| Compound | Symmetry | expt. | Functional | Result |
|---|---|---|---|---|
| FeMnBa2O6 | P-3m1, no. 164 | - | r2SCAN+U | maximum local magnetic moment 3.44 Bohr magnetons; magnetisation μ_0M 0.00 T; abs(P(E_F)) 0.0 %; min(E_non-FM) − E_FM -34 meV per magnetic atom |
| ThTlF5 | C2/m, no. 12 | - | DFT-HSE06 | calculated minimum direct energy gap 5.59 eV |
| SnHgAg2S4 | I-4, no. 82 | SnHgAg2S4 (orthorhombic): band gap = 1.38 eV (298 K) | DFT-PBE | calculated VBM–CBM gap 0.00 eV |
| Cr4ZrSc | P-3m1, no. 164 | - | DFT-r2SCAN | maximum local magnetic moment 3.01 Bohr magnetons; magnetisation μ_0M 0.00 T; abs(P(E_F)) 0.0 %; min(E_non-FM) − E_FM -235 meV per magnetic atom |
| thallium bismuth selenide (TlBiSe2) | R-3m, no. 166 | - | r2SCAN+rVV10 | layer exfoliation energy 20.7 meV/Å^2 |
| ZnNaAs | P-6m2, no. 187 | - | r2SCAN+rVV10, from the elastic constants | polycrystalline longitudinal sound velocity 4.11 km s⁻¹; S-wave velocity V_S of the polycrystalline aggregate 2.23 km s⁻¹; Debye temperature (T_D) derived from the elastic tensor 223 K |
| rhombohedral bismuth triiodide | - | - | r2SCAN+rVV10 | net magnetic moment μ 0.00 μB/atom |
| Co6PdPt | Pmma | - | DFT-r2SCAN | average volume per atom 11.9 Å3/atom |